Computed values

LAK predicts that LaRu₂SiAs [I4mm] (biaxial ε_∥ = +1%, (001) plane) has a volume per atom of 18.9 Å^3/atom.
r2SCAN predicts that Rb₂LiScCl₆ [Fm-3m] has an enthalpy of formation of -2.35 eV atom⁻¹.
HSE06 predicts that Sn₆PbSi₃ [R3m] has an enthalpy of formation of 0.23 eV atom⁻¹.
DD-r2SCANH predicts that NaInS2 [C2] has a theoretical lowest direct band-gap energy E_dir of 3.325 eV.
GFN1-xTB (tight binding) predicts that ordered AlP₀.₈₇₅As₀.₁₂₅ [F-43m] has a volume per atom of 21.4 Å^3/atom.
SevenNet-l3i5 (machine-learned potential) gives Rb₃BrI₂ [P-3m1] a wavenumber of the lowest-lying optical phonon at the Brillouin zone centre (negative if imaginary) of 34.43 1/cm.
PBEsol predicts that NaAlGe [F-43m] has a bulk elastic modulus of 48 GPa.
PBEsol gives ordered InP₀.₅As₀.₅ [R-3m] (remark: without LO-TO splitting) a highest optical phonon frequency at Γ of 356 1/cm.